We ran DFT-r2SCAN on an O atom (bonded to 2 In and 1 Ga; 2.92 Å from the defect) at an O vacancy holding one H (charge -1; as H on metal; the missing O was bonded to 3 In and 1 Zn; nearest metals In at 1.7 Å, In at 2.1 Å, In at 2.5 Å, In at 2.7 Å and Zn at 3.7 Å) in amorphous InGaZnO_x (In/Ga/Zn molar ratio 3/1/2) (remark: such values missed their lab check; a learned potential made the glass; it may ionize in a larger cell; metals trap two of the electrons, and in HSE06 such forms are almost never as stable as charge +1) and found that its quadrupole coupling C_Q of ¹⁷O is 5.14 MHz and its field-gradient asymmetry η is 0.58.
When TaCoB2 (Pnma) (r2SCAN structure, axes b < a < c) is calculated with DFT-r2SCAN, the mean Fermi velocity is 2.37 ×10⁵ m/s.
We ran r²SCAN+rVV10 on free-standing rs-MgO(100) (bulk space group Fm-3m, thickness of 12 cation layers) (bare) (remark: not checked against measurements) and found that its surface energy (mean of both faces) is 1.28 J/m2, its energy relative to the bulk rock salt (Fm-3m) phase is 117.0 meV per cation and its magnitude of the difference between its faces' vacuum levels is 0.00 eV.
When the reaction B (second layer) + Ge (top layer) → B (top layer) + Ge (second layer) (direct exchange between the top two layers; the two bonded atoms swap places directly, with no adatom or vacancy to help) on clean Ge(001)-(2×1) surface (2.56 nm² cell) is calculated with r²SCAN+rVV10 (remark: not checked against measurements; a bare dimer is flat rather than buckled in some state), the activation barrier is 2.13 eV and the reverse barrier is 1.92 eV.